Computed values

Formula & Symmetry & Case & Method & Surface energy [J/m2] \\
\hline
Ta2Fe2LaSr3O12 & P1, No. 1 & (112) surface & r²SCAN & 1.20 \\
RbSrNb2O6 & P4/mmm & (100) surface & r²SCAN & 1.01 \\
Sc4OsPt3 & P4/mmm & (214) surface & r²SCAN & 1.76 \\
La3ZrPd12 & Im-3m & (100) surface & r²SCAN & 1.52 \\
BeZn3Se4 & P-43m, No. 215 & (110) surface & r²SCAN & 0.44 \\
Ti5Si2N3 & R-3m, No. 166 & (01-12) surface & r²SCAN & 1.62 \\
AlFe4Si3 & P4/mmm, No. 123 & (113) surface, without spin polarization & r²SCAN & 2.73 \\
LaTeF & P6_3/mmc, No. 194 & (10-11) surface & r²SCAN & 0.58 \\